DFT results

When a Hf substitutional on Ga (HfGa) in cubic AsGa (charge state +1, free-carrier scattering neglected) is calculated with r²SCAN + T-matrix and Boltzmann transport (remark: this method missed its lab check on dopants that give free carriers; the defect's scattering is probably a little low), the critical defect density n$_c$ for a 10% loss of lattice thermal conductivity (LTC) at 300 K is 6e+18 per cm³ and the critical defect density n$_c$ for a 50% loss of lattice thermal conductivity (LTC) at 300 K is 1.1e+20 per cm³.

We ran PBEsol on a 2-atom Ag cluster on Cu(100) (lowest form found, unreacted with the surface) (remark: the same calculation in r2SCAN+rVV10 missed its lab check) and found that its energy gain per atom on clustering of isolated adatoms (positive if clustering is favorable) is 0.12 eV, its energy required to detach a single atom from the cluster onto the bare surface as an isolated adatom is 0.24 eV, its energy per atom relative to the bulk metal is 0.21 eV and its E$_{bind}$ per atom, free-atom reference (positive = stable) is 2.88 eV.

When dissociative ionization of gaseous W(CO)(N$_2$) to W(N$_2$)⁺ + CO + 2e⁻ by electron impact is calculated with CCSD(T)//ωB97X-D3(BJ) (remark: not checked against measurements; a ground state's spin is unsure), the thermochemical threshold at 0 K is 8.21 eV.

We ran LDA on Hf$_{0.5}$Zr$_{0.5}$O$_2$ (polar orthorhombic, No. 29) doped with Ga and Ta on 3.12% and 3.12% of the cation sites respectively (no applied stress, one quasirandom Hf$_{15}$Zr$_{15}$GaTaO$_{64}$ supercell, lowest-energy route found for polarity inversion of 32 f.u., path unconstrained) (remark: not checked against measurements) and found that its ΔE$_{sw}$ (switching barrier) is 33.8 meV per formula unit.

When the C–F complex (CAl–FO) in alpha-Al$_2$O$_3$ [R$\bar{3}$c] (q = 0) is calculated with r²SCAN, the Bader charge on a single O atom at 4.4 Å from the defect centre is -1.67 e.

We ran RPBE on r²SCAN+rVV10 geometries on one W atom on free-standing pristine monolayer GaSe (remark: the same calculation in r2SCAN+rVV10 missed its lab check; the top is a crossing of two electronic states) and found that its E$_{TS}$ − E$_{free}$ atom for penetration through the sheet is -0.27 eV.

When a Ga atom (bonded to 5 O; 3.95 Å from the defect) at an O vacancy (charge +2; the missing O was bonded to 2 In, 1 Ga and 1 Zn; nearest metals Zn at 1.8 Å, Ga at 2.5 Å, In at 2.6 Å, In at 2.7 Å and Zn at 3.5 Å) in amorphous phase of In-Ga-Zn-O with 4:2:3 cation stoichiometry is calculated with r²SCAN (remark: such values missed their lab check; a learned potential made the glass; the structure isn't a minimum in HSE06), the nuclear quadrupole coupling constant C_Q of ⁷¹Ga is 17.1 MHz and the quadrupolar asymmetry is 0.83.

We ran CCSD(T)//PBE0-D3(BJ) on the gas-phase reaction AlH2(NEtMe) → AlH2(NHMe) + C2H4 (remark: not checked against measurements) and found that its one-step activation enthalpy at 298 K is 312.8 kJ mol⁻¹.

We ran ωB97M-V/C-PCM//B3LYP-D4 on OH⁻-mediated Si–N bond breaking in the Si(OH)$_3$-NH$_2$ cluster model of silicon nitride in water (plus 4 explicit H2O, etchant conc. 1 M, proceeding associatively) (remark: this method missed its lab check) and found that its Gibbs free energy of the reactant complex relative to the separated reactants at 25 °C is -5.9 kJ mol⁻¹, its activation free energy ΔG‡ from the isolated reactants to TS1 at 25 °C (H transfer with formation of the Si-O bond) is 41.8 kJ mol⁻¹, its relative Gibbs energy of intermediate 1 (adduct, 25 °C, separated reactants = 0) is 11.9 kJ mol⁻¹, its Gibbs free energy of the second transition state (H transfer) relative to the separated reactants at 25 °C is 35.6 kJ mol⁻¹, its relative Gibbs energy of the adduct INT2 (25 °C, separated reactants as zero) is 3.2 kJ mol⁻¹ and its G(INT3, adduct) − G(separated reactants) at 25 °C is -4.0 kJ mol⁻¹.

We ran binary-encounter-Bethe (BEB) theory on Hartree-Fock orbitals with an ωB97M-V threshold on gaseous BiO (name: bismuth monoxide) (remark: not checked against measurements) and found that its σ$_{ion}$ (total, electron impact, 70 eV) is 5.75 Å², its σ$_{ion}$ (total, electron impact, 100 eV) is 5.41 Å², its σ$_{ion}$ (total, electron impact, 200 eV) is 4.14 Å², its σ$_{ion}$ (total, electron impact, 500 eV) is 2.38 Å² and its σ$_{ion}$ (total, electron impact, 1000 eV) is 1.43 Å².

We ran optB88-vdW//r²SCAN+rVV10 on the reaction Ru(tmm)(CO)3 → Ru(tmm)(CO)2* + CO (Ru(tmm)(CO)3 = tricarbonyl(trimethylenemethane)ruthenium) at a full inhibitor layer of 1,3-dimethylimidazol-2-ylidene (bound by IMe + H* → C5H9N2*; 0.7 per nm²) on methylated amorphous SiO2 (a model of SiOCH), with 2.8 Si-CH3 and 1.4 OH per nm² (1.45 nm² cell) (remark: not checked against measurements; an unconfirmed saddle; one patch of a glass that a learned potential made; the slab may have a lower form) and found that its ΔE‡ relative to the separated reactants is 0.88 eV, its transition-state energy relative to the adsorbed state is 1.58 eV and its change in transition-state energy on inhibition, inhibited minus uninhibited, most favourable site on each surface is -0.06 eV.

We ran PBEsol on HSE06 geometries on Ti on Si's site next to interstitial H in beta-Si3N4 [P63/m] (charge -2, spin 1/2, about Cs symmetry, nucleus: Si with 4 N at 1.67 to 1.82 Å and 1 H at 1.75 Å, 2.84 Å from the atom with the most spin, mean of 2 alike) and found that its spin density integrated over the atom's Voronoi cell is 0.006 electrons.